| Crystal | Case | Functional | Remark | Common logarithm of the rate in s⁻¹ per empty site for crossing the barrier from the gas at 1 Torr and 25 °C | Common logarithm of the rate in s⁻¹ per empty site for crossing the barrier from the gas at 1 Torr and 250 °C | Common logarithm of the rate in s⁻¹ per empty site for crossing the barrier from the gas at 1 Torr and 600 °C | log10 of the forward rate constant (s⁻¹) at 25 °C, starting from the adsorbed reactant | log10 of the forward rate constant (s⁻¹) at 250 °C, starting from the adsorbed reactant | log10 of the forward rate constant (s⁻¹) at 600 °C, starting from the adsorbed reactant |
|---|---|---|---|---|---|---|---|---|---|
| (101)-oriented α-cristobalite SiO₂ with 4.9 single surface silanol groups per square nanometer | etch step (*O)SiCl3 + HF(g) → *OH + SiCl3F(g) (HF breaking the last Si-O back bond; once the site has reacted with 2 HCl), 1.63 nm² cell | transition-state theory on HSE06-D3(BJ)//r²SCAN+rVV10 with a CCSD(T) cluster correction | r2SCAN+rVV10 missed its lab check on barriers | -18.5 | -9.6 | -4.8 | -16.9 | -4.2 | 2.7 |